First-principles data

We ran RPBE on BaAl2TiO6 in I-42m and found that its formation energy from the elements is -2.48 eV per atom. We ran PET-OMat-S (machine-learned potential) on chalcopyrite LiInS₂ and found that its formation energy from the elements is -0.96 eV per atom.